r2SCAN+rVV10 predicts that the reaction [C4H9S]* + ZrCp(NMe2)3 → NMe2* + [C4H9S]Zr(C5H5)(NMe2)2 (ZrCp(NMe2)3 = (cyclopentadienyl)tris(dimethylamido)zirconium) at a full inhibitor layer of butanethiol (bound by BuSH → C4H9S* + ½ H2; 5.6 per nm²), less one molecule per cell, on bare TiN(100) slab (in-plane cell area 1.78 nm²) (remark: not checked against measurements; from a constrained structure, not a true saddle; its electronic state is in doubt; the reference layer relaxed to a lower form) has an E_TS − E_IS, with the adsorbed state as initial state (IS) of 4.48 eV.

RPBE//r2SCAN+rVV10 predicts that the reaction Hacac → C5H8O2* (in which its C bonds to the surface's N; Hacac = acetylacetone (enol)) on bare TaN(100) (cubic, distorted) (in-plane cell area 1.54 nm²) (remark: r2SCAN+rVV10 missed its lab check on barriers; a structure isn't fully relaxed; its electronic state is in doubt; the ideal slab's distortion is peculiar to this cell) has an E_TS − E_IS, with the adsorbed state as initial state (IS) of 1.44 eV and a transition-state level, with the zero of energy at the separated reactants of 0.29 eV.

optB88-vdW//r2SCAN+rVV10 predicts that the reaction MoCl3(μ-O)* + H2 → MoHCl2(μ-O)* + HCl on Si(100)-(2×1), with one H on each dimer atom, carrying the product of MoOCl4 → MoOCl3* + Cl* (opening one of the surface's Si-Si bonds) (in-plane cell area 1.18 nm²) (remark: not checked against measurements; a lower path may exist; the precursor's own reaction is doubtful) has an E_TS − E_IS, with the adsorbed state as initial state (IS) of 1.05 eV, a transition-state level, with the zero of energy at the separated reactants of 0.97 eV and a largest barrier from a minimum on the path itself of 1.31 eV.

optB88-vdW//r2SCAN+rVV10 gives the reaction RuCpEt(CO)2 → Ru(C5H5)Et(CO)* + CO* (RuCpEt(CO)2 = dicarbonyl(cyclopentadienyl)(ethyl)ruthenium) on OH-terminated disordered RuO2 layer on Ru(0001) at 3.8 OH/nm², modelling native ruthenium oxide (in-plane cell area 1.57 nm²) (remark: r2SCAN+rVV10 missed its lab check on barriers; its electronic state is in doubt; one patch of a glass that a learned potential made) an E_TS − E_IS, with the adsorbed state as initial state (IS) of 1.28 eV and a transition-state level, with the zero of energy at the separated reactants of 0.19 eV.

optB88-vdW//r2SCAN+rVV10 gives the reaction Ru(PhEt)* + H2 → RuH(PhEt)* + H* (with that H on an atom that held the fragment) on amorphous WO3 with 4.1 OH per nm² (a model of tungsten's native oxide), carrying the product of Ru(PhEt)(Et-chd) → Ru(PhEt)* + Et-chd (in-plane cell area 1.46 nm²) (remark: not checked against measurements; a lower path may exist; its electronic state is in doubt; one patch of a glass that a learned potential made; the precursor's own reaction is doubtful) an E_TS − E_IS, with the adsorbed state as initial state (IS) of 0.49 eV and a transition-state level, with the zero of energy at the separated reactants of 0.35 eV.

optB88-vdW//r2SCAN+rVV10 predicts that the reaction SiMe3(NEt2) → SiMe3* + NEt2* (with one of the surface's OH pulled off it and onto the Si, so that the unit has no bond to the surface; SiMe3(NEt2) = (diethylamino)trimethylsilane) on OH-terminated amorphous HfO2 (6.7 OH nm⁻²) (in-plane cell area 1.19 nm²) (remark: r2SCAN+rVV10 missed its lab check on barriers; one patch of a glass that a learned potential made) has an E_TS − E_IS, with the adsorbed state as initial state (IS) of 1.66 eV and a transition-state level, with the zero of energy at the separated reactants of 0.47 eV.

ωB97M-V//r2SCAN+rVV10 predicts that the reaction O-H* + Ni(dmap)2 → O-Ni(dmap)* + Hdmap (Ni(dmap)2 = bis(1-dimethylamino-2-propoxo)nickel) on methylated amorphous SiO2 (a model of SiOCH), with 2.8 Si-CH3 and 1.4 OH per nm² (1.45 nm² cell) (remark: r2SCAN+rVV10 missed its lab check on barriers; a lower path may exist; a spin crossing wasn't calculated; one patch of a glass that a learned potential made; the slab may have a lower form) has an E_TS − E_IS, with the adsorbed state as initial state (IS) of 0.31 eV and a transition-state level, with the zero of energy at the separated reactants of -1.06 eV.

rev-vdW-DF2//r2SCAN+rVV10 gives the reaction Hf(NMe2)4 → C8H23HfN4* + H* (by C-H scission; Hf(NMe2)4 = tetrakis(dimethylamido)hafnium) on Ru(0001) with 1 ML of H in fcc hollow sites (in-plane cell area 1.01 nm²) (remark: r2SCAN+rVV10 missed its lab check on barriers; from a constrained structure, not a true saddle) an E_TS − E_IS, with the adsorbed state as initial state (IS) of 1.10 eV and a transition-state level, with the zero of energy at the separated reactants of 0.18 eV.

rev-vdW-DF2//r2SCAN+rVV10 gives the reaction PH2(tBu) → PH(tBu)* + H* (PH2(tBu) = (tert-butyl)phosphine) on bare Ge(100), with buckled dimers (p(2×2)) (1.28 nm² cell) (remark: r2SCAN+rVV10 missed its lab check on barriers; a lower path may exist) an E_TS − E_IS, with the adsorbed state as initial state (IS) of 0.89 eV and a transition-state level, with the zero of energy at the separated reactants of -0.37 eV.

HSE06-D3(BJ)//r2SCAN+rVV10 gives the reaction O-H* + Si(nPr)(OMe)3 → O-Si(nPr)(OMe)2* + MeOH (Si(nPr)(OMe)3 = trimethoxy(propyl)silane) on (0001) surface of β-Si3N4 with 6.0 OH and 6.0 NH groups per square nanometre (in-plane cell area 1.50 nm²) (remark: r2SCAN+rVV10 missed its lab check on barriers; a lower path may exist; the slab has a lower form) an E_TS − E_IS, with the adsorbed state as initial state (IS) of 1.21 eV and a transition-state level, with the zero of energy at the separated reactants of 0.17 eV.

HSE06-D3(BJ)//r2SCAN+rVV10 predicts that the reaction RuCpEt(CO)2 → Ru(C5H5)(CO)2* + Et* (RuCpEt(CO)2 = dicarbonyl(cyclopentadienyl)(ethyl)ruthenium) on wurtzite CoO(0001) with 5.7 bridging OH per nm² (a model of native cobalt oxide) (in-plane cell area 1.40 nm²) (remark: r2SCAN+rVV10 missed its lab check on barriers; a lower path may exist; the saddle may be that of another motion) has an E_TS − E_IS, with the adsorbed state as initial state (IS) of 2.23 eV and a transition-state level, with the zero of energy at the separated reactants of 1.40 eV.

optB88-vdW//r2SCAN+rVV10 gives the reaction CoCp2 → Co(C5H5)* + C5H5* (CoCp2 = bis(cyclopentadienyl)cobalt) on pristine Mo(110) (in-plane cell area 1.12 nm²) (remark: r2SCAN+rVV10 missed its lab check on barriers; crowded by its periodic images; from a constrained structure, not a true saddle; the adsorbed molecule has a nearly broken bond) an E_TS − E_IS, with the adsorbed state as initial state (IS) of 1.15 eV.